Within r2SCAN, Rb2CaFe(CN)6 (space group Fm-3m) is found to have a mass density of 2.19 g/cc, an E_compound − E_competing phases of 41 meV/atom and a cohesive energy of 5.58 eV atom⁻¹.